Computed values

- cleavage of the Hf–O bond by H2SO4 in water for the Hf(OH)3-OHf(OH)3 cluster model of HfO2, via initial addition of the incoming ligand to the metal, 1 M etchant as a preformed complex, 3 added explicit waters: PBE0-D3(BJ)/SMD//B3LYP-D4 (remark: this method missed its lab check; includes the metal's uptake of water; the metal may hold too few waters; forms with a further bridge, which can be much lower, were left out) G_rel of the 1st TS (forming Hf–O bond, 25 °C, zero at separated reactants) -109.6 kJ mol⁻¹
- aqueous cleavage of the B-O bond of BF2-OSi(OH)3 (a cluster model of borosilicate glass) by HO2⁻ (keeping its O-O bond), 3 additional explicit H₂O, etchant at 1 mol L⁻¹, associative reaction path: r2SCAN-D4/SMD//B3LYP-D4 (remark: this method missed its lab check; no saddle was found, so a constrained structure stands in for it) G(TS1) − ΣG(isolated reactants) at 25 °C (B–O bond formation and 2 H transfers) -18.2 kJ mol⁻¹, ΔG‡ for B-O bond cleavage via TS3 measured from the separated reactants at 25 °C -10.1 kJ mol⁻¹
- aqueous Ge-Si scission with HF2⁻ as the etching species (Ge(OH)F2-SiH3 cluster for SiGe), 3 additional explicit H₂O, etchant at 1 mol L⁻¹, associative reaction path: r2SCAN-D4/SMD//B3LYP-D4 (remark: this method missed its lab check; no saddle was found, so a constrained structure stands in for it) G_rel of the 1st TS (forming Ge–F bond, 25 °C, zero at separated reactants) 19.7 kJ mol⁻¹
- H3O⁺-mediated hydrolysis of the Si–O bond of Si(OH)3-OH in water, 6 additional explicit H₂O, etchant at 1 mol L⁻¹, associative reaction path: LC-ωPBE-D3(BJ)/SMD//B3LYP-D4 (remark: this method missed its lab check; in ωB97M-V/SMD it lies below a neighboring minimum, so is no barrier from that side; probably too high, as the hydronium must stay beside the bond) G(TS1) − G(separated reactants) for Si–O bond formation with H transfer at 25 °C 62.6 kJ mol⁻¹, ΔG(separated reactants → TS2) at 25 °C (H transfer) 59.4 kJ mol⁻¹
- aqueous cleavage of the Si-Si bond of Si(OH)3-SiH2PH2 (a cluster model of phosphorus-doped silicon) by water, associative mechanism, in pure water, 3 extra water molecules treated explicitly: ωB97M-V/C-PCM//B3LYP-D4 (remark: this method missed its lab check; in ωB97M-V/SMD it lies below a neighboring minimum, so is no barrier from that side) G_rel of the 1st TS (forming Si–O bond, 25 °C, zero at separated reactants) 54.7 kJ mol⁻¹, G_rel of the 3rd TS (2 H transfers, T = 25 °C, separated reactants as reference) 71.5 kJ mol⁻¹
- GeF3-NH2 + H3PO4 reaction in water (Ge–N cleavage, cluster model of an oxidized Ge nitride surface), 3 additional explicit H₂O, etchant at 1 mol L⁻¹, associative reaction path: r2SCAN-D4/SMD//B3LYP-D4 (remark: this method missed its lab check; in ωB97M-V/SMD it lies below a neighboring minimum, so is no barrier from that side) G(TS1) − G(separated reactants) for Ge–O bond formation with H transfer at 25 °C 20.6 kJ mol⁻¹
- Si-H bond scission in Si(SiH3)(OH)2-H by OH⁻ and N(CH3)4⁺ in aqueous solution (model of silicon), 3 additional explicit water molecules, 1 M preassociated etchant, associative pathway: r2SCAN-D4/SMD//B3LYP-D4 (remark: this method missed its lab check; no saddle was found, so a constrained structure stands in for it) G_rel of the 1st TS (forming Si–O bond, 25 °C, zero at separated reactants) 18.3 kJ mol⁻¹
- scission of the Si-O bond of Si(OH)3-OSi(CH3)3 by water in aqueous medium, with Si(OH)3-OSi(CH3)3 a cluster model of a silylated oxide or low-k film, associative mechanism, in pure water, 3 extra water molecules treated explicitly: LC-ωPBE-D3(BJ)/SMD//B3LYP-D4 (remark: this method missed its lab check; in ωB97M-V/SMD it lies below a neighboring minimum, so is no barrier from that side) G(TS1) − ΣG(isolated reactants) at 25 °C (Si–O bond formation and 2 H transfers) 92.8 kJ mol⁻¹, ΔG(separated reactants → TS2) at 25 °C (H transfer) 93.5 kJ mol⁻¹, ΔG‡ for Si-O bond cleavage via TS3 measured from the separated reactants at 25 °C 81.4 kJ mol⁻¹
- the aqueous oxidation of the Ge-H bond of Ge(GeH3)(OH)2-H (a cluster model of germanium) by H2O2, 3 further explicit waters, etchant at 1 mol/L, multistep oxidation: PBE0-D3(BJ)/SMD//B3LYP-D4 (remark: this method missed its lab check; in ωB97M-V/SMD it lies below a neighboring minimum, so is no barrier from that side) G(TS1) − ΣG(isolated reactants) at 25 °C (Ge–O bond formation and 2 H transfers) 79.2 kJ mol⁻¹
- NbO(OH)2-NHNbO(OH)2 + H2O2 reaction (aq, Nb–N cleavage, O–O retained, cluster model of oxidized Nb nitride surface), 3 additional explicit H₂O, etchant at 1 mol L⁻¹, path starting with binding of the new group at the metal center: ωB97M-V/SMD//B3LYP-D4 (remark: this method missed its lab check; in ωB97M-V/SMD it lies below a neighboring minimum, so is no barrier from that side; includes the metal's uptake of water; the metal may hold too few waters; forms with a further bridge, which can be much lower, were left out) G_rel of the 1st TS (forming Nb–O bond, 25 °C, zero at separated reactants) -66.6 kJ mol⁻¹
- the aqueous cleavage of the Si-O bond of Si(OSiH3)(OH)F-OSiH3 (a cluster model of SiO2) by HF2⁻ with NH4⁺, 3 further explicit waters, etchant at 1 mol/L, its parts already together, associative path: ωB97M-V/C-PCM//B3LYP-D4 (remark: this method missed its lab check; in ωB97M-V/SMD it lies below a neighboring minimum, so is no barrier from that side) G_rel of the 1st TS (forming Si–F bond, 25 °C, zero at separated reactants) 41.0 kJ mol⁻¹
- aqueous oxidation of the Si-Si bond of SiF3-SiH2CH3 (a cluster model of carbon-doped silicon) by H2O2, 3 extra explicit H2O, [etchant] = 1 M, multistep oxidation pathway: ωB97M-V/C-PCM//B3LYP-D4 (remark: this method missed its lab check; in ωB97M-V/SMD it lies below a neighboring minimum, so is no barrier from that side) G(TS1) − G(separated reactants) for Si–O bond formation with H transfer at 25 °C 42.3 kJ mol⁻¹
- F⁻-induced Ge-Si bond rupture with NH4⁺ present in the Ge(SiH3)2(OH)-SiH3 cluster model of SiGe in aqueous media, 3 additional explicit water molecules, 1 M preassociated etchant, direct pathway without adduct formation: LC-ωPBE-D3(BJ)/SMD//B3LYP-D4 (remark: this method missed its lab check; no saddle was found, so a constrained structure stands in for it) G_rel of the first TS (Ge-F forming, Ge-Si breaking) at 25 °C, referenced to the free reactants 163.7 kJ mol⁻¹
- cleavage of the silicon–bromine bond by aqueous F⁻ on a halogen-etched silicon surface modeled as a Si(SiH3)3–Br cluster, 6 additional explicit H₂O, etchant at 1 mol L⁻¹, associative reaction path: r2SCAN-D4/SMD//B3LYP-D4 (remark: this method missed its lab check; no saddle was found, so a constrained structure stands in for it) G_rel of the 1st TS (forming Si–F bond, 25 °C, zero at separated reactants) 26.0 kJ mol⁻¹, Gibbs free energy change ΔG on going from the separated reactants to the second TS (Si–Br scission) at 25 °C -22.5 kJ mol⁻¹
- oxidative attack of Cl2 on the Ga–P bond of the Ga(OH)2(H2O)–PH2 cluster model of GaP in water, 3 extra explicit H2O, [etchant] = 1 M, multistep oxidation pathway: r2SCAN-D4/SMD//B3LYP-D4 (remark: this method missed its lab check; no saddle was found, so a constrained structure stands in for it; includes the metal's uptake of water; the metal may hold too few waters) ΔG_rel of the first saddle point vs. separated reactants, new P-Cl bond with Cl-Cl breaking, 25 °C 2.9 kJ mol⁻¹
- oxidation of the Si-H bond of Si(OSiH3)2(SiH3)-H by H2O2 in aqueous HF-containing solution, Si(OSiH3)2(SiH3)-H modelling native SiOx on Si, 3 extra explicit H2O, preassociated etchant at 1 mol/L, multistep oxidation: ωB97M-V/SMD//B3LYP-D4 (remark: this method missed its lab check; in ωB97M-V/SMD it lies below a neighboring minimum, so is no barrier from that side) G(TS1) − G(separated reactants) for Si–O bond formation with H transfer at 25 °C 63.5 kJ mol⁻¹